DFT results

Sr11Ru10O33 (P-1); r²SCAN; energy gain of the lowest magnetic state found (collinear or noncollinear) over the trial's own order: 0.0 meV per magnetic atom; energy lowering due to spin noncollinearity with the structure frozen: 0.0 meV per magnetic atom; E(lowest collinear) − E(noncollinear): 0.0 meV per magnetic atom; noncoplanar energy gain ΔE vs. the lowest collinear or coplanar spin arrangement: 0.0 meV per magnetic atom; EFM − E_min (minimum over collinear and non-collinear orders): 5 meV per magnetic atom; magnetisation μ₀M with spins free to rotate: 0.00 T
rock-salt manganese(II) oxide (Fm3̄m); r2SCAN+U; energy gain of the lowest magnetic state found (collinear or noncollinear) over the trial's own order: 0.0 meV per magnetic atom; energy lowering due to spin noncollinearity with the structure frozen: 0.0 meV per magnetic atom; E(lowest collinear) − E(noncollinear): 0.0 meV per magnetic atom; noncoplanar energy gain ΔE vs. the lowest collinear or coplanar spin arrangement: 0.0 meV per magnetic atom; EFM − E_min (minimum over collinear and non-collinear orders): 71 meV per magnetic atom; magnetisation μ₀M with spins free to rotate: 0.00 T
Ru₂CrScBa₄O₁₂ (P4/mmm); r²SCAN; energy gain of the lowest magnetic state found (collinear or noncollinear) over the trial's own order: 0.0 meV per magnetic atom; energy lowering due to spin noncollinearity with the structure frozen: 0.0 meV per magnetic atom; E(lowest collinear) − E(noncollinear): 0.0 meV per magnetic atom; noncoplanar energy gain ΔE vs. the lowest collinear or coplanar spin arrangement: 0.0 meV per magnetic atom; EFM − E_min (minimum over collinear and non-collinear orders): 174 meV per magnetic atom; magnetisation μ₀M with spins free to rotate: 0.13 T
SrCu3O4 (Pm-3n); r2SCAN+U; energy gain of the lowest magnetic state found (collinear or noncollinear) over the trial's own order: 0.0 meV per magnetic atom; energy lowering due to spin noncollinearity with the structure frozen: 1.3 meV per magnetic atom; E(lowest collinear) − E(noncollinear): 0.0 meV per magnetic atom; noncoplanar energy gain ΔE vs. the lowest collinear or coplanar spin arrangement: 0.0 meV per magnetic atom; EFM − E_min (minimum over collinear and non-collinear orders): 69 meV per magnetic atom; magnetisation μ₀M with spins free to rotate: 0.00 T
Mn₃Li₂GeO₆ (P3̄1m); r2SCAN+U; energy gain of the lowest magnetic state found (collinear or noncollinear) over the trial's own order: 30.1 meV per magnetic atom; energy lowering due to spin noncollinearity with the structure frozen: 36.0 meV per magnetic atom; angle between the nearest non-collinear spins: 120 degrees; E(lowest collinear) − E(noncollinear): 30.1 meV per magnetic atom; noncoplanar energy gain ΔE vs. the lowest collinear or coplanar spin arrangement: 0.0 meV per magnetic atom; EFM − E_min (minimum over collinear and non-collinear orders): 279 meV per magnetic atom
Fe2MoO4 (C2/m); r2SCAN+U; energy gain of the lowest magnetic state found (collinear or noncollinear) over the trial's own order: 1.1 meV per magnetic atom; energy lowering due to spin noncollinearity with the structure frozen: 0.8 meV per magnetic atom; angle between the nearest non-collinear spins: 145 degrees; E(lowest collinear) − E(noncollinear): 1.1 meV per magnetic atom; EFM − E_min (minimum over collinear and non-collinear orders): 206 meV per magnetic atom; magnetisation μ₀M with spins free to rotate: 0.05 T
BiMn3O6 (P-1); r²SCAN; energy gain of the lowest magnetic state found (collinear or noncollinear) over the trial's own order: 1.9 meV per magnetic atom; energy lowering due to spin noncollinearity with the structure frozen: 0.0 meV per magnetic atom; E(lowest collinear) − E(noncollinear): 1.9 meV per magnetic atom; EFM − E_min (minimum over collinear and non-collinear orders): 62 meV per magnetic atom
Mg₂FeO₅H₂ (P6₃/mmc); r2SCAN+rVV10; energy gain of the lowest magnetic state found (collinear or noncollinear) over the trial's own order: 9.1 meV per magnetic atom; energy lowering due to spin noncollinearity with the structure frozen: 11.2 meV per magnetic atom; angle between the nearest non-collinear spins: 120 degrees; E(lowest collinear) − E(noncollinear): 9.1 meV per magnetic atom; noncoplanar energy gain ΔE vs. the lowest collinear or coplanar spin arrangement: 0.0 meV per magnetic atom; EFM − E_min (minimum over collinear and non-collinear orders): 195 meV per magnetic atom
Cu4FeGa3Rh2O11 (P3m1); r2SCAN+U; energy gain of the lowest magnetic state found (collinear or noncollinear) over the trial's own order: 23.4 meV per magnetic atom; energy lowering due to spin noncollinearity with the structure frozen: 27.9 meV per magnetic atom; angle between the nearest non-collinear spins: 120 degrees; E(lowest collinear) − E(noncollinear): 23.4 meV per magnetic atom; noncoplanar energy gain ΔE vs. the lowest collinear or coplanar spin arrangement: 0.0 meV per magnetic atom; magnetisation μ₀M with spins free to rotate: 0.00 T
W₂Fe₃CsO₁₁ (P321); r2SCAN+U; energy gain of the lowest magnetic state found (collinear or noncollinear) over the trial's own order: 14.2 meV per magnetic atom; energy lowering due to spin noncollinearity with the structure frozen: 18.2 meV per magnetic atom; angle between the nearest non-collinear spins: 120 degrees; E(lowest collinear) − E(noncollinear): 14.2 meV per magnetic atom; noncoplanar energy gain ΔE vs. the lowest collinear or coplanar spin arrangement: 0.0 meV per magnetic atom; EFM − E_min (minimum over collinear and non-collinear orders): 213 meV per magnetic atom
RuTi₃O₈ (Cm); r2SCAN+U; energy gain of the lowest magnetic state found (collinear or noncollinear) over the trial's own order: 0.0 meV per magnetic atom; energy lowering due to spin noncollinearity with the structure frozen: 0.0 meV per magnetic atom; E(lowest collinear) − E(noncollinear): 0.0 meV per magnetic atom; noncoplanar energy gain ΔE vs. the lowest collinear or coplanar spin arrangement: 0.0 meV per magnetic atom; net magnetic moment per magnetic atom with unconstrained spin directions: 0.67 μ_B
OsCuO₃ (I4₁22); r2SCAN+U; energy gain of the lowest magnetic state found (collinear or noncollinear) over the trial's own order: 0.0 meV per magnetic atom; energy lowering due to spin noncollinearity with the structure frozen: 0.0 meV per magnetic atom; E(lowest collinear) − E(noncollinear): 0.0 meV per magnetic atom; noncoplanar energy gain ΔE vs. the lowest collinear or coplanar spin arrangement: 0.0 meV per magnetic atom; EFM − E_min (minimum over collinear and non-collinear orders): 267 meV per magnetic atom; magnetisation μ₀M with spins free to rotate: 0.00 T